Calculated properties

rhombohedral AmSI (space group R3̄m, No. 166) was studied in r2SCAN+rVV10, where its exfoliation energy equals 13.1 meV/Å², its exfoliation energy equals 39 meV/atom and its layer ionisation energy equals 5.69 eV. Within r2SCAN+rVV10, orthorhombic GdSeAt (space group Pmmn, No. 59) is found to have an exfoliation energy of 13.1 meV/Å², an exfoliation energy of 54 meV/atom and a layer ionisation energy of 6.34 eV. monoclinic PdBrCl (space group P2₁/c, No. 14) was studied in r2SCAN+rVV10, where its exfoliation energy equals 21.7 meV/Å², its exfoliation energy equals 91 meV/atom, its layer ionisation energy equals 6.79 eV, its layer electron affinity equals 5.29 eV and its layer thickness between outermost nuclei equals 5.39 Å. Mg2VI6 (space group P-31m) was studied in r2SCAN+U+rVV10, where its exfoliation energy equals 12.3 meV/Å², its exfoliation energy equals 61 meV/atom and its layer ionisation energy equals 6.06 eV.